First-principles data

formula & symmetry & functional & result \\
\hline
NaCoPtO$_4$ & Pmmn, No. 59 & r²SCAN & density 6.79 g/cm³; decomposition energy ΔE$_d$ (compound minus competing phases) -3 meV/atom; cohesive energy E$_c$ 4.47 eV/atom \\
Ge$_4$Se$_3$S & P$\bar{1}$, No. 2 & r2SCAN+rVV10 & density 5.04 g/cm³; decomposition energy ΔE$_d$ (compound minus competing phases) 31 meV/atom; cohesive energy E$_c$ 3.65 eV/atom \\
CsAu2In3 & R-3m & r²SCAN & density 7.83 g/cm³; decomposition energy ΔE$_d$ (compound minus competing phases) 38 meV/atom; cohesive energy E$_c$ 2.76 eV/atom; DOS at the Fermi level 0.26 per eV per atom \\
Hg2SiSe4 & P-42m & r²SCAN & density 6.41 g/cm³; decomposition energy ΔE$_d$ (compound minus competing phases) 22 meV/atom; cohesive energy E$_c$ 2.60 eV/atom \\